DFT results

We ran r2SCAN+rVV10 with HSE06 band edges on Ge substituting for Bi ($\mathrm{Ge_{Bi}}$) in α-Bi$_{2}$Se$_{3}$ (remark: this method missed its lab check) and found that its maximum stable charge state is 1 e and its minimum stable charge q$_{min}$ is -1 e.
When H substituting for Sb ($\mathrm{H_{Sb}}$) in ordered AlSb$_{0.5}$As$_{0.5}$ in P-4m2, tetragonal (chemically ordered alloy) is calculated with r2SCAN+rVV10 with HSE06 band edges (remark: a charge may not be stable), the maximum stable charge state is 2 e and the minimum stable charge q$_{min}$ is 0.00 e.
We ran r2SCAN with HSE06 band edges on interstitial Ag in InAlP2 in P-4m2 (remark: a lower state may be missing; a further charge may be stable) and found that its maximum stable charge state is 1 e and its minimum stable charge q$_{min}$ is -1 e.
We ran DD-RSH-CAM on a C interstitial defect ($\mathrm{C_{i}}$) in wurtzite BeO in P6$_{3}$mc, hexagonal (remark: a lower state may be missing; this method missed its lab check) and found that its maximum stable charge state is 4 e and its minimum stable charge q$_{min}$ is -2 e.
We ran DFT-HSE06 on Mo substituting for Al ($\mathrm{Mo_{Al}}$) in ordered Ga$_{0.75}$Al$_{0.25}$P in P-43m, cubic (chemically ordered alloy) and found that its maximum stable charge state is 1 e and its minimum stable charge q$_{min}$ is -1 e.
We ran r2SCAN+rVV10 with HSE06 band edges on Hf substituting for Sb ($\mathrm{Hf_{Sb}}$) in stibnite (Sb$_{2}$S$_{3}$) (4c site, 5-fold coordinated by sulfur, average site–S distance 2.70 Å) (remark: a further charge may be stable; this method missed its lab check) and found that its maximum stable charge state is 1 e and its minimum stable charge q$_{min}$ is -1 e.
When interstitial Cu in MgZn3Se4 in P-43m (an ordered alloy) is calculated with DD-RSH-CAM (remark: a lower state may be missing; this method missed its lab check), the maximum stable charge state is 1 e and the minimum stable charge q$_{min}$ is 0.00 e.
When Hf substituting for Al ($\mathrm{Hf_{Al}}$) in ordered Ga$_{0.5}$Al$_{0.5}$Sb in P-4m2, tetragonal (chemically ordered alloy) is calculated with r2SCAN+rVV10 with HSE06 band edges (remark: this method missed its lab check), the maximum stable charge state is 1 e and the minimum stable charge q$_{min}$ is 0.00 e.